Relaxed structures from a DFT study of O in place of N at the 180° domain wall on (11-20) in wurtzite GaN

They can include metastable forms and reference structures, such as a clean host or a free molecule. Learned potentials proposed many of the starting structures, and made any amorphous part.

The defect with the wall at one place (Ga120N119O, charge +1), relaxed in r2SCAN+rVV10:
240
Lattice="10.3488 0 0 0 11.0052 0 0.0009 2.7505 23.9383" pbc="T T T"
N 2.85 3.032 0.844
N 8.025 3.032 0.845
N 0.263 4.855 0.843
N 5.438 4.855 0.844
N 2.85 8.535 0.844
N 8.025 8.535 0.844
N 0.263 10.357 0.844
N 5.438 10.357 0.845
Ga 10.001 3.05 0.853
Ga 4.827 3.05 0.853
Ga 2.239 4.837 0.852
Ga 7.414 4.836 0.853
Ga 4.826 8.553 0.853
Ga 10.001 8.553 0.853
Ga 2.24 10.339 0.853
Ga 7.414 10.339 0.853
N 2.862 0.279 2.413
Ga 4.804 0.279 2.408
N 8.036 0.279 2.413
Ga 9.979 0.278 2.408
N 0.275 2.104 2.413
Ga 2.217 2.105 2.408
N 5.449 2.105 2.413
Ga 7.391 2.105 2.408
N 2.862 5.782 2.412
Ga 4.804 5.781 2.408
N 8.036 5.782 2.413
Ga 9.979 5.781 2.408
N 0.275 7.607 2.413
Ga 2.217 7.608 2.408
N 5.449 7.607 2.413
Ga 7.391 7.608 2.408
N 2.857 3.025 3.999
Ga 4.804 3.03 3.998
N 8.031 3.024 3.999
Ga 9.979 3.029 3.998
N 0.27 4.862 3.999
Ga 2.217 4.857 3.998
N 5.444 4.862 3.999
Ga 7.392 4.857 3.997
N 2.857 8.527 3.999
Ga 4.804 8.532 3.998
N 8.031 8.527 3.999
Ga 9.979 8.532 3.998
N 0.27 10.365 4
Ga 2.217 10.36 3.998
N 5.444 10.365 3.999
Ga 7.392 10.36 3.998
N 0.275 2.104 5.585
Ga 2.217 2.105 5.588
N 5.449 2.105 5.585
Ga 7.391 2.105 5.588
N 2.862 5.782 5.584
Ga 4.804 5.781 5.587
N 8.036 5.782 5.584
Ga 9.978 5.781 5.587
N 0.275 7.607 5.586
Ga 2.217 7.608 5.588
N 5.449 7.607 5.585
Ga 7.391 7.608 5.587
N 2.862 11.285 5.585
Ga 4.804 11.284 5.588
N 8.037 11.285 5.585
Ga 9.979 11.284 5.588
Ga 10.001 3.05 7.143
Ga 4.827 3.05 7.143
Ga 2.24 4.836 7.142
Ga 7.413 4.836 7.141
Ga 4.826 8.554 7.142
Ga 10 8.553 7.143
Ga 2.24 10.339 7.143
Ga 7.414 10.339 7.142
N 2.85 3.032 7.154
N 8.025 3.032 7.153
N 0.263 4.854 7.154
N 5.437 4.855 7.153
N 2.85 8.535 7.154
N 8.025 8.534 7.154
N 0.263 10.357 7.155
N 5.438 10.357 7.153
Ga 2.919 2.085 8.844
N 4.895 2.104 8.844
Ga 8.092 2.085 8.844
N 10.068 2.103 8.846
Ga 0.332 5.8 8.843
N 2.307 5.784 8.845
Ga 5.506 5.802 8.843
N 7.482 5.784 8.844
Ga 2.919 7.588 8.844
N 4.895 7.606 8.845
Ga 8.09 7.588 8.842
N 10.067 7.605 8.848
Ga 0.331 11.305 8.845
N 2.307 11.286 8.846
Ga 5.505 11.305 8.843
N 7.482 11.286 8.845
Ga 0.358 3.03 10.398
N 2.299 3.031 10.413
Ga 5.531 3.03 10.399
N 7.473 3.031 10.412
Ga 2.946 4.855 10.396
N 4.887 4.857 10.413
Ga 8.117 4.855 10.396
N 10.06 4.857 10.415
Ga 0.359 8.536 10.392
N 2.299 8.534 10.417
Ga 5.531 8.536 10.396
N 7.474 8.534 10.414
Ga 2.945 10.361 10.4
N 4.886 10.36 10.413
Ga 8.118 10.361 10.399
N 10.061 10.358 10.418
Ga 2.946 2.11 11.994
N 4.893 2.111 11.998
Ga 8.116 2.11 11.993
N 10.066 2.113 12
Ga 0.367 5.775 11.986
N 2.31 5.778 11.997
Ga 5.532 5.778 11.991
N 7.481 5.778 11.996
Ga 2.952 7.607 11.989
N 4.897 7.615 11.999
Ga 8.115 7.607 11.985
N 10.066 7.608 12.009
Ga 0.359 11.29 11.99
N 2.305 11.279 12.001
Ga 5.531 11.285 11.991
N 7.481 11.28 11.998
Ga 0.385 8.569 13.516
Ga 0.36 3.023 13.58
N 2.307 3.032 13.586
Ga 5.532 3.024 13.582
N 7.483 3.03 13.586
Ga 2.952 4.861 13.575
N 4.898 4.863 13.587
Ga 8.115 4.858 13.573
N 10.067 4.875 13.586
N 2.303 8.527 13.594
Ga 5.531 8.533 13.577
N 7.499 8.531 13.586
Ga 2.952 10.373 13.584
N 4.898 10.363 13.585
Ga 8.115 10.376 13.582
N 10.068 10.36 13.597
Ga 2.949 2.116 15.174
N 4.896 2.111 15.174
Ga 8.119 2.115 15.174
N 10.07 2.115 15.174
Ga 0.385 5.705 15.173
N 2.304 5.789 15.174
Ga 5.532 5.772 15.173
N 7.5 5.78 15.174
Ga 2.96 7.614 15.173
N 4.906 7.614 15.173
Ga 8.037 7.614 15.173
O 10.071 7.614 15.174
Ga 0.368 11.292 15.174
N 2.312 11.284 15.174
Ga 5.533 11.284 15.174
N 7.483 11.284 15.174
N 10.068 10.359 16.75
Ga 0.361 3.023 16.767
N 2.307 3.032 16.76
Ga 5.533 3.025 16.765
N 7.483 3.029 16.761
Ga 2.953 4.861 16.771
N 4.899 4.863 16.759
Ga 8.116 4.858 16.773
N 10.068 4.875 16.76
N 2.304 8.526 16.753
Ga 5.532 8.533 16.769
N 7.5 8.53 16.76
Ga 0.385 8.569 16.829
Ga 2.953 10.373 16.763
N 4.899 10.362 16.761
Ga 8.116 10.376 16.764
N 4.894 2.11 18.349
N 10.066 2.112 18.346
N 2.311 5.779 18.35
N 4.898 7.614 18.348
N 10.067 7.607 18.337
N 2.306 11.28 18.346
N 7.482 11.281 18.349
Ga 2.946 2.112 18.355
Ga 8.115 2.112 18.357
Ga 0.366 5.773 18.364
Ga 5.532 5.776 18.358
N 7.482 5.778 18.351
Ga 2.951 7.609 18.36
Ga 8.114 7.608 18.363
Ga 0.359 11.288 18.359
Ga 5.531 11.282 18.358
Ga 0.358 3.027 19.944
N 2.305 3.025 19.937
Ga 5.531 3.027 19.943
N 7.479 3.025 19.939
Ga 2.946 4.857 19.946
N 4.893 4.862 19.938
Ga 8.117 4.857 19.946
N 10.067 4.862 19.936
Ga 0.359 8.532 19.949
N 2.305 8.528 19.934
Ga 5.531 8.533 19.945
N 7.481 8.529 19.937
Ga 2.945 10.363 19.942
N 4.893 10.365 19.938
Ga 8.118 10.363 19.943
N 10.067 10.363 19.933
Ga 0.358 5.78 21.537
N 2.299 5.782 21.523
Ga 5.531 5.781 21.537
N 7.473 5.782 21.523
Ga 2.944 7.607 21.536
N 4.886 7.607 21.522
Ga 8.117 7.607 21.537
N 10.06 7.606 21.519
Ga 0.357 11.284 21.536
N 2.298 11.284 21.521
Ga 5.53 11.285 21.537
N 7.473 11.284 21.522
Ga 2.944 13.11 21.536
N 4.886 13.11 21.523
Ga 8.117 13.11 21.536
N 10.06 13.109 21.522
Ga 0.332 3.049 23.09
N 2.308 3.031 23.091
Ga 5.506 3.05 23.091
N 7.482 3.031 23.092
Ga 2.919 4.835 23.091
Ga 8.092 4.835 23.091
N 4.895 4.854 23.091
N 10.069 4.854 23.091
N 2.307 8.534 23.089
N 7.482 8.534 23.091
Ga 0.331 8.552 23.09
Ga 5.506 8.553 23.091
Ga 2.919 10.339 23.09
Ga 8.093 10.339 23.09
N 4.895 10.357 23.091
N 10.069 10.356 23.089

The defect with the wall at one place (Ga120N119O, charge +1), relaxed in r2SCAN+rVV10:
240
Lattice="10.3488 0 0 0 11.0052 0 0.0009 2.7505 23.9383" pbc="T T T"
Ga 4.839 3.052 0.849
Ga 10.013 3.052 0.85
Ga 2.252 4.837 0.849
Ga 7.425 4.837 0.85
N 5.449 4.856 0.85
N 2.862 8.535 0.849
Ga 4.839 8.553 0.849
Ga 10.012 8.552 0.848
Ga 2.254 10.339 0.848
Ga 7.425 10.339 0.85
N 2.862 3.032 0.85
N 8.037 3.032 0.852
N 0.276 4.855 0.851
N 8.037 8.536 0.85
N 0.277 10.357 0.854
N 5.449 10.358 0.851
N 2.87 0.281 2.419
Ga 4.813 0.282 2.402
N 8.046 0.28 2.422
Ga 9.986 0.282 2.397
N 0.283 2.105 2.423
Ga 2.227 2.108 2.404
N 5.458 2.106 2.418
Ga 7.399 2.108 2.405
N 2.871 5.783 2.418
Ga 4.814 5.782 2.404
N 8.046 5.782 2.419
Ga 9.987 5.782 2.403
N 0.284 7.609 2.42
Ga 2.227 7.607 2.401
N 5.457 7.609 2.418
Ga 7.398 7.606 2.401
N 2.863 3.026 4.003
Ga 4.813 3.031 3.997
N 8.039 3.026 4.006
Ga 9.985 3.036 3.996
N 0.279 4.865 4.006
Ga 2.229 4.862 3.998
N 5.451 4.863 4.003
Ga 7.399 4.862 4
N 2.863 8.529 4.001
Ga 4.813 8.53 3.997
N 8.034 8.53 4.003
Ga 9.978 8.527 3.991
N 0.278 10.36 4.014
Ga 2.23 10.358 3.991
N 5.447 10.367 4.004
Ga 7.393 10.359 3.995
Ga 9.96 11.321 5.522
N 0.277 2.106 5.602
Ga 2.23 2.123 5.588
N 5.446 2.109 5.591
Ga 7.393 2.12 5.589
N 2.862 5.781 5.591
Ga 4.812 5.776 5.587
N 8.038 5.783 5.592
Ga 9.984 5.775 5.585
N 0.277 7.627 5.592
Ga 2.23 7.61 5.578
N 5.446 7.615 5.593
Ga 7.393 7.612 5.581
N 2.845 11.282 5.591
Ga 4.814 11.285 5.582
N 8.041 11.278 5.599
N 2.861 3.03 7.179
Ga 4.812 3.03 7.179
N 8.033 3.03 7.179
Ga 9.977 3.039 7.179
N 0.275 4.866 7.179
Ga 2.226 4.866 7.179
N 5.448 4.863 7.179
Ga 7.395 4.867 7.179
N 2.845 8.531 7.179
Ga 4.813 8.524 7.179
N 8.041 8.54 7.179
Ga 9.96 8.456 7.179
O 0.274 10.365 7.179
Ga 2.309 10.366 7.179
N 5.439 10.365 7.179
Ga 7.385 10.366 7.179
N 0.277 2.106 8.755
Ga 2.229 2.122 8.769
N 5.446 2.109 8.767
Ga 7.392 2.119 8.768
N 2.861 5.781 8.767
Ga 4.812 5.776 8.77
N 8.037 5.783 8.766
Ga 9.984 5.775 8.772
N 0.277 7.627 8.766
Ga 2.229 7.609 8.779
N 5.446 7.614 8.765
Ga 7.392 7.612 8.776
N 2.845 11.282 8.766
Ga 4.813 11.285 8.775
N 8.041 11.278 8.759
Ga 9.96 11.32 8.835
N 0.278 10.358 10.343
N 2.863 3.027 10.354
Ga 4.814 3.029 10.364
N 8.039 3.027 10.352
Ga 9.986 3.034 10.365
N 0.278 4.864 10.352
Ga 2.229 4.863 10.362
N 5.451 4.862 10.354
Ga 7.399 4.863 10.361
N 2.863 8.53 10.356
Ga 4.813 8.528 10.364
N 8.034 8.53 10.355
Ga 9.979 8.525 10.369
Ga 2.23 10.36 10.37
N 5.447 10.365 10.353
Ga 7.393 10.361 10.366
N 0.278 2.11 11.939
Ga 2.227 2.11 11.948
N 5.452 2.111 11.943
Ga 7.4 2.11 11.947
N 2.865 5.777 11.944
Ga 4.814 5.779 11.948
N 8.04 5.777 11.943
Ga 9.987 5.779 11.95
N 0.278 7.613 11.941
N 5.452 7.613 11.943
N 2.864 11.28 11.943
N 8.04 11.28 11.939
Ga 2.228 7.609 11.951
Ga 7.399 7.608 11.951
Ga 4.814 11.284 11.951
Ga 9.986 11.284 11.954
N 2.872 3.031 13.528
Ga 4.814 3.031 13.542
N 8.047 3.03 13.527
Ga 9.988 3.031 13.541
N 0.285 4.856 13.527
Ga 2.228 4.856 13.542
N 5.46 4.856 13.528
Ga 7.401 4.856 13.541
N 2.872 8.534 13.529
Ga 4.814 8.533 13.542
N 8.046 8.534 13.528
Ga 9.988 8.531 13.543
N 0.285 10.357 13.524
Ga 2.228 10.359 13.543
N 5.459 10.359 13.528
Ga 7.401 10.359 13.541
N 0.276 2.103 15.095
Ga 2.253 2.085 15.096
N 5.45 2.103 15.097
Ga 7.426 2.085 15.095
N 2.863 5.783 15.097
Ga 4.839 5.801 15.096
N 8.038 5.783 15.096
Ga 10.014 5.801 15.096
N 0.276 7.605 15.096
Ga 2.252 7.587 15.097
N 5.45 7.606 15.097
Ga 7.426 7.587 15.096
N 2.863 11.286 15.097
Ga 4.84 11.305 15.096
N 8.038 11.286 15.095
Ga 10.014 11.304 15.095
Ga 0.343 3.05 16.797
N 2.32 3.032 16.788
N 7.494 3.032 16.788
Ga 5.518 3.05 16.797
Ga 2.931 4.836 16.797
Ga 8.105 4.836 16.797
N 4.907 4.854 16.788
N 10.081 4.854 16.788
N 2.319 8.534 16.788
N 7.494 8.535 16.788
Ga 0.343 8.552 16.797
Ga 5.518 8.553 16.797
Ga 2.931 10.339 16.797
Ga 8.105 10.339 16.796
N 4.907 10.357 16.788
N 10.082 10.357 16.787
Ga 0.366 5.781 18.352
N 2.308 5.782 18.357
Ga 5.54 5.781 18.352
N 7.483 5.782 18.357
Ga 2.953 7.607 18.352
N 4.895 7.607 18.357
Ga 8.128 7.608 18.352
N 10.07 7.607 18.357
Ga 0.366 11.284 18.351
N 2.308 11.284 18.357
Ga 5.541 11.284 18.352
N 7.483 11.284 18.356
Ga 2.953 13.11 18.352
N 4.896 13.11 18.357
Ga 8.128 13.11 18.352
N 10.07 13.109 18.357
Ga 0.366 3.029 19.942
N 2.313 3.024 19.943
Ga 5.54 3.029 19.942
N 7.488 3.024 19.943
Ga 2.953 4.857 19.942
N 4.901 4.862 19.943
Ga 8.127 4.857 19.942
N 10.075 4.862 19.943
Ga 0.366 8.532 19.942
N 2.313 8.527 19.943
Ga 5.54 8.532 19.942
N 7.488 8.527 19.943
Ga 2.953 10.359 19.941
N 4.901 10.365 19.942
Ga 8.127 10.359 19.941
N 10.075 10.364 19.942
Ga 0.366 5.781 21.532
N 2.308 5.782 21.529
Ga 5.541 5.781 21.531
N 7.483 5.782 21.529
Ga 2.954 7.607 21.531
N 4.896 7.607 21.528
Ga 8.128 7.608 21.532
N 10.07 7.607 21.529
Ga 0.367 11.283 21.531
N 2.309 11.284 21.528
Ga 5.541 11.284 21.531
N 7.483 11.285 21.528
Ga 2.954 13.11 21.531
N 4.896 13.11 21.529
Ga 8.128 13.11 21.532
N 10.07 13.109 21.53
N 2.32 3.031 23.097
N 7.495 3.032 23.098
Ga 0.345 3.05 23.087
Ga 5.519 3.05 23.086
Ga 2.931 4.836 23.086
Ga 8.105 4.836 23.087
N 4.907 4.854 23.097
N 10.082 4.854 23.099
N 2.32 8.534 23.097
N 7.495 8.534 23.097
Ga 0.344 8.552 23.087
Ga 5.519 8.553 23.086
Ga 2.932 10.338 23.085
Ga 8.105 10.338 23.086
N 4.908 10.357 23.097
N 10.082 10.357 23.097

The defect with the wall at one place (Ga120N119O, charge +1), relaxed in r2SCAN+rVV10:
240
Lattice="10.3488 0 0 0 11.0052 0 0.0009 2.7505 23.9383" pbc="T T T"
N 2.853 3.032 0.846
N 8.028 3.033 0.846
Ga 4.829 3.05 0.85
Ga 7.416 4.837 0.85
N 0.266 4.854 0.846
N 5.44 4.854 0.845
N 2.853 8.535 0.845
N 8.028 8.535 0.845
Ga 4.829 8.553 0.85
Ga 2.242 10.339 0.849
Ga 7.416 10.339 0.85
N 0.266 10.357 0.845
N 5.44 10.357 0.845
Ga 10.004 3.05 0.85
Ga 2.242 4.837 0.85
Ga 10.004 8.552 0.85
N 2.864 0.28 2.413
Ga 4.806 0.279 2.404
N 8.039 0.28 2.413
Ga 9.981 0.278 2.405
N 0.277 2.104 2.415
Ga 2.219 2.105 2.405
N 5.451 2.105 2.414
Ga 7.393 2.105 2.405
N 2.864 5.782 2.414
Ga 4.806 5.782 2.405
N 8.039 5.782 2.414
Ga 9.981 5.781 2.406
N 0.277 7.607 2.414
Ga 2.219 7.608 2.405
N 5.451 7.607 2.413
Ga 7.393 7.608 2.405
N 2.858 3.025 4.001
Ga 4.806 3.03 3.994
N 8.033 3.025 4
Ga 9.981 3.03 3.995
N 0.272 4.862 4.002
Ga 2.219 4.857 3.995
N 5.446 4.862 4
Ga 7.393 4.857 3.994
N 2.858 8.527 4
Ga 4.806 8.532 3.994
N 8.033 8.527 3.999
Ga 9.981 8.532 3.995
N 0.271 10.365 4
Ga 2.219 10.36 3.994
N 5.446 10.365 3.999
Ga 7.393 10.359 3.993
N 0.276 2.104 5.59
Ga 2.219 2.106 5.586
N 5.451 2.105 5.585
Ga 7.392 2.104 5.583
N 2.863 5.782 5.586
Ga 4.806 5.782 5.584
N 8.039 5.782 5.585
Ga 9.98 5.782 5.586
N 0.276 7.607 5.587
Ga 2.219 7.608 5.585
N 5.451 7.607 5.584
Ga 7.392 7.608 5.584
N 2.863 11.286 5.584
Ga 4.806 11.284 5.584
N 8.038 11.285 5.584
Ga 9.979 11.283 5.584
Ga 4.829 3.053 7.138
Ga 9.997 3.054 7.136
Ga 2.242 4.838 7.142
Ga 7.415 4.839 7.14
Ga 4.828 8.552 7.14
Ga 10 8.553 7.139
Ga 2.243 10.337 7.137
Ga 7.412 10.337 7.136
N 2.852 3.033 7.157
N 8.026 3.031 7.155
N 0.263 4.855 7.159
N 5.44 4.856 7.153
N 2.851 8.534 7.154
N 8.025 8.534 7.153
N 0.265 10.358 7.155
N 5.437 10.358 7.153
Ga 2.93 2.082 8.84
N 4.903 2.106 8.844
Ga 8.085 2.082 8.836
Ga 0.333 5.811 8.842
N 2.307 5.784 8.848
Ga 5.507 5.804 8.841
N 7.485 5.784 8.844
Ga 2.921 7.591 8.845
N 4.896 7.607 8.845
Ga 8.089 7.591 8.843
N 10.067 7.611 8.848
Ga 0.341 11.301 8.838
N 2.312 11.288 8.843
Ga 5.507 11.302 8.841
N 7.484 11.285 8.842
N 10.064 2.097 8.857
Ga 0.386 3.072 10.332
N 2.298 3.029 10.419
Ga 5.531 3.035 10.397
N 7.491 3.033 10.413
Ga 2.952 4.867 10.404
N 4.891 4.856 10.411
Ga 8.115 4.87 10.403
N 10.06 4.854 10.423
Ga 0.36 8.53 10.401
N 2.3 8.539 10.413
Ga 5.531 8.531 10.402
N 7.475 8.536 10.412
Ga 2.951 10.36 10.395
N 4.891 10.361 10.414
Ga 8.115 10.357 10.393
N 10.06 10.373 10.414
Ga 2.958 2.111 11.999
N 4.904 2.112 11.996
Ga 8.036 2.11 11.998
O 10.068 2.112 11.997
Ga 0.367 5.791 11.999
N 2.31 5.78 11.996
Ga 5.532 5.783 11.998
N 7.482 5.78 11.996
Ga 2.948 7.617 11.999
N 4.895 7.615 11.996
Ga 8.118 7.616 11.998
N 10.068 7.618 11.997
Ga 0.384 11.209 11.999
N 2.302 11.291 11.996
Ga 5.531 11.277 11.998
N 7.498 11.282 11.996
N 2.303 3.025 13.576
Ga 5.53 3.031 13.592
N 7.499 3.028 13.584
Ga 2.951 4.871 13.586
N 4.898 4.86 13.584
Ga 8.114 4.874 13.587
N 10.067 4.857 13.573
Ga 0.359 8.525 13.59
N 2.306 8.535 13.584
Ga 5.531 8.527 13.588
N 7.482 8.532 13.584
Ga 2.951 10.364 13.594
N 4.898 10.366 13.582
Ga 8.114 10.361 13.596
N 10.066 10.378 13.584
Ga 0.383 3.066 13.651
Ga 2.951 2.107 15.183
N 4.897 2.112 15.171
Ga 8.114 2.105 15.187
N 10.066 2.105 15.161
Ga 0.359 5.785 15.182
N 2.305 5.778 15.169
Ga 5.531 5.78 15.181
N 7.482 5.778 15.172
Ga 2.945 7.615 15.178
N 4.893 7.613 15.172
Ga 8.115 7.614 15.18
N 10.066 7.615 15.17
Ga 0.366 11.276 15.187
N 2.31 11.282 15.173
Ga 5.531 11.279 15.181
N 7.481 11.281 15.174
Ga 0.358 3.029 16.774
N 2.305 3.027 16.757
Ga 5.531 3.029 16.77
N 7.481 3.027 16.76
Ga 2.945 4.862 16.767
N 4.893 4.861 16.76
Ga 8.117 4.862 16.768
N 10.067 4.86 16.756
Ga 0.357 8.528 16.769
N 2.305 8.529 16.76
Ga 5.53 8.529 16.768
N 7.479 8.529 16.761
Ga 2.946 10.361 16.771
N 4.893 10.364 16.761
Ga 8.117 10.361 16.771
N 10.067 10.364 16.759
N 4.891 2.109 18.349
N 10.065 2.108 18.346
N 2.304 5.777 18.348
N 7.479 5.778 18.349
N 4.891 7.612 18.35
N 10.065 7.611 18.348
N 2.304 11.28 18.349
Ga 2.943 2.109 18.356
Ga 8.115 2.109 18.358
Ga 0.355 5.778 18.356
Ga 5.529 5.778 18.357
Ga 2.942 7.612 18.356
Ga 8.116 7.612 18.357
Ga 0.356 11.278 18.358
Ga 5.529 11.28 18.357
N 7.479 11.28 18.35
Ga 0.355 3.028 19.941
N 2.303 3.025 19.937
Ga 5.529 3.028 19.941
N 7.478 3.025 19.938
Ga 2.943 4.859 19.94
N 4.891 4.861 19.938
Ga 8.117 4.859 19.941
N 10.065 4.86 19.937
Ga 0.355 8.53 19.941
N 2.303 8.528 19.938
Ga 5.529 8.53 19.941
N 7.478 8.528 19.939
Ga 2.943 10.361 19.942
N 4.891 10.364 19.939
Ga 8.117 10.361 19.942
N 10.065 10.363 19.938
Ga 0.356 5.781 21.533
N 2.298 5.782 21.523
Ga 5.53 5.781 21.533
N 7.473 5.782 21.524
Ga 2.944 7.607 21.533
N 4.885 7.607 21.524
Ga 8.118 7.607 21.534
N 10.06 7.606 21.523
Ga 0.356 11.283 21.533
N 2.298 11.284 21.524
Ga 5.531 11.284 21.534
N 7.473 11.284 21.524
Ga 2.943 13.11 21.533
N 4.885 13.109 21.523
Ga 8.118 13.11 21.533
N 10.06 13.109 21.522
Ga 0.333 3.049 23.087
N 2.309 3.032 23.091
Ga 5.507 3.05 23.087
N 7.484 3.032 23.092
Ga 2.92 4.836 23.087
Ga 8.095 4.836 23.087
N 4.896 4.854 23.092
N 10.071 4.854 23.092
N 2.309 8.534 23.092
N 7.484 8.534 23.092
Ga 0.333 8.552 23.088
Ga 5.507 8.552 23.087
Ga 2.92 10.338 23.088
Ga 8.095 10.338 23.088
N 4.896 10.356 23.092
N 10.071 10.356 23.092

The defect with the wall at one place (Ga120N119O, charge +1), relaxed in r2SCAN+rVV10:
240
Lattice="10.3488 0 0 0 11.0052 0 0.0009 2.7505 23.9383" pbc="T T T"
N 2.854 3.033 0.846
N 8.029 3.033 0.845
N 0.267 4.854 0.846
N 5.441 4.854 0.846
N 2.854 8.535 0.846
N 8.029 8.535 0.845
Ga 2.243 10.339 0.85
Ga 7.418 10.339 0.85
N 0.267 10.357 0.845
N 5.441 10.357 0.845
Ga 10.005 3.05 0.85
Ga 4.83 3.05 0.85
Ga 2.243 4.837 0.851
Ga 7.418 4.837 0.85
Ga 4.83 8.553 0.85
Ga 10.005 8.552 0.85
N 2.866 0.279 2.413
Ga 4.808 0.279 2.404
N 8.04 0.28 2.413
Ga 9.982 0.279 2.404
N 0.279 2.104 2.414
Ga 2.221 2.105 2.405
N 5.453 2.105 2.414
Ga 7.395 2.105 2.403
N 2.866 5.782 2.414
Ga 4.808 5.782 2.404
N 8.04 5.782 2.414
Ga 9.982 5.781 2.405
N 0.279 7.607 2.414
Ga 2.221 7.608 2.405
N 5.453 7.607 2.413
Ga 7.395 7.608 2.404
N 2.861 3.026 4
Ga 4.809 3.028 3.997
N 8.036 3.026 3.998
Ga 9.984 3.028 3.997
N 0.274 4.861 4.001
Ga 2.222 4.859 3.998
N 5.448 4.861 3.999
Ga 7.396 4.859 3.997
N 2.861 8.528 4
Ga 4.809 8.53 3.997
N 8.036 8.528 3.999
Ga 9.984 8.53 3.997
N 0.274 10.363 3.999
Ga 2.223 10.361 3.997
N 5.448 10.364 3.998
Ga 7.396 10.361 3.995
N 0.274 2.109 5.592
Ga 2.223 2.107 5.579
N 5.447 2.11 5.589
Ga 7.395 2.107 5.576
N 2.86 5.776 5.59
Ga 4.809 5.779 5.579
N 8.035 5.776 5.589
Ga 9.983 5.779 5.58
N 0.274 7.612 5.59
Ga 2.222 7.61 5.58
N 5.447 7.612 5.588
Ga 7.396 7.61 5.578
N 2.861 11.279 5.589
Ga 4.809 11.281 5.578
N 8.035 11.28 5.587
Ga 9.983 11.281 5.577
N 2.864 3.031 7.178
Ga 4.808 3.032 7.172
N 8.039 3.032 7.171
Ga 9.978 3.033 7.167
N 0.277 4.856 7.18
Ga 2.221 4.859 7.176
N 5.451 4.856 7.174
Ga 7.392 4.858 7.171
N 2.864 8.532 7.175
Ga 4.806 8.532 7.173
N 8.04 8.532 7.172
Ga 9.981 8.532 7.172
N 0.28 10.359 7.174
Ga 2.223 10.357 7.172
N 5.452 10.358 7.173
Ga 7.393 10.356 7.167
N 0.262 2.1 8.747
Ga 2.25 2.079 8.726
N 5.445 2.105 8.742
Ga 7.418 2.08 8.718
N 2.851 5.784 8.746
Ga 4.829 5.803 8.727
N 8.025 5.784 8.742
Ga 9.996 5.807 8.726
N 0.263 7.608 8.745
Ga 2.243 7.59 8.732
N 5.439 7.606 8.742
Ga 7.413 7.591 8.727
N 2.857 11.286 8.742
Ga 4.835 11.303 8.728
N 8.027 11.283 8.737
Ga 9.999 11.3 8.72
N 2.295 3.032 10.441
N 7.512 3.029 10.425
Ga 0.35 3.095 10.377
Ga 5.511 3.051 10.426
Ga 2.928 4.844 10.438
N 4.902 4.851 10.431
Ga 8.083 4.851 10.435
N 10.06 4.858 10.448
N 2.306 8.541 10.434
Ga 5.507 8.55 10.434
N 7.485 8.536 10.431
Ga 0.332 8.552 10.433
Ga 2.928 10.339 10.43
Ga 8.087 10.337 10.425
N 4.902 10.359 10.433
N 10.067 10.372 10.434
Ga 2.957 2.11 11.992
N 4.898 2.107 11.997
Ga 8.038 2.108 11.993
O 10.063 2.108 11.999
Ga 0.365 5.796 11.995
N 2.303 5.786 12
Ga 5.529 5.784 11.993
N 7.472 5.786 12.001
Ga 2.946 7.615 11.993
N 4.886 7.609 11.999
Ga 8.116 7.614 11.993
N 10.06 7.615 12.001
Ga 0.384 11.214 11.995
N 2.297 11.297 11.999
Ga 5.53 11.279 11.994
N 7.491 11.287 12
N 2.303 3.024 13.577
Ga 5.53 3.032 13.594
N 7.497 3.027 13.583
Ga 2.95 4.87 13.589
N 4.896 4.861 13.585
Ga 8.113 4.872 13.589
N 10.065 4.859 13.575
Ga 0.359 8.529 13.592
N 2.304 8.534 13.584
Ga 5.53 8.529 13.59
N 7.48 8.531 13.584
Ga 2.951 10.363 13.596
N 4.896 10.367 13.582
Ga 8.113 10.359 13.599
N 10.065 10.38 13.584
Ga 0.385 3.071 13.659
Ga 2.95 2.107 15.183
N 4.897 2.112 15.17
Ga 8.113 2.106 15.186
N 10.065 2.105 15.162
Ga 0.357 5.787 15.183
N 2.304 5.779 15.17
Ga 5.529 5.78 15.18
N 7.48 5.778 15.172
Ga 2.944 7.616 15.178
N 4.892 7.613 15.172
Ga 8.113 7.615 15.179
N 10.064 7.616 15.17
Ga 0.365 11.277 15.187
N 2.309 11.282 15.173
Ga 5.53 11.279 15.181
N 7.48 11.281 15.174
Ga 0.357 3.029 16.776
N 2.304 3.027 16.757
Ga 5.53 3.029 16.77
N 7.48 3.027 16.76
Ga 2.944 4.863 16.768
N 4.892 4.862 16.761
Ga 8.116 4.863 16.768
N 10.066 4.861 16.757
Ga 0.356 8.529 16.77
N 2.304 8.529 16.761
Ga 5.529 8.529 16.768
N 7.479 8.529 16.762
Ga 2.945 10.361 16.771
N 4.892 10.364 16.761
Ga 8.116 10.362 16.771
N 10.066 10.364 16.76
N 4.891 2.11 18.349
N 10.064 2.108 18.346
N 2.303 5.778 18.349
N 7.478 5.778 18.349
N 4.891 7.612 18.35
N 10.065 7.612 18.349
N 2.304 11.281 18.35
Ga 2.942 2.109 18.357
Ga 8.114 2.109 18.358
Ga 0.355 5.779 18.357
Ga 5.528 5.779 18.357
Ga 2.942 7.612 18.357
Ga 8.115 7.612 18.357
Ga 0.355 11.279 18.358
Ga 5.529 11.28 18.357
N 7.478 11.281 18.35
Ga 0.355 3.028 19.941
N 2.303 3.026 19.937
Ga 5.529 3.028 19.942
N 7.478 3.026 19.939
Ga 2.943 4.859 19.941
N 4.891 4.861 19.939
Ga 8.116 4.859 19.941
N 10.065 4.861 19.937
Ga 0.355 8.53 19.942
N 2.303 8.528 19.939
Ga 5.529 8.531 19.941
N 7.478 8.528 19.939
Ga 2.943 10.361 19.942
N 4.891 10.364 19.939
Ga 8.116 10.361 19.942
N 10.065 10.363 19.938
Ga 0.357 5.781 21.533
N 2.298 5.782 21.524
Ga 5.531 5.782 21.534
N 7.473 5.782 21.524
Ga 2.944 7.608 21.534
N 4.886 7.607 21.524
Ga 8.118 7.608 21.534
N 10.06 7.606 21.524
Ga 0.357 11.283 21.534
N 2.299 11.285 21.524
Ga 5.531 11.284 21.534
N 7.473 11.285 21.524
Ga 2.944 13.11 21.533
N 4.886 13.11 21.523
Ga 8.118 13.11 21.533
N 10.06 13.109 21.523
Ga 0.334 3.049 23.087
N 2.31 3.032 23.092
Ga 5.508 3.05 23.087
N 7.484 3.032 23.092
Ga 2.921 4.836 23.087
Ga 8.095 4.836 23.087
N 4.897 4.854 23.092
N 10.072 4.853 23.092
N 2.31 8.534 23.092
N 7.484 8.535 23.092
Ga 0.334 8.552 23.088
Ga 5.508 8.552 23.088
Ga 2.921 10.339 23.088
Ga 8.095 10.339 23.088
N 4.897 10.356 23.092
N 10.072 10.356 23.092
